fergusonite YNbO4 in C2/c by GGA-PBEsol → ΔEf -3.30 eV atom⁻¹
wurtzite AlN, applied [0001]–[1-100] shear of +2.25% by PET-OMat-S (machine-learned potential) → E(ε) − E(0) 1.888 meV atom⁻¹, τ_shear 2.559 GPa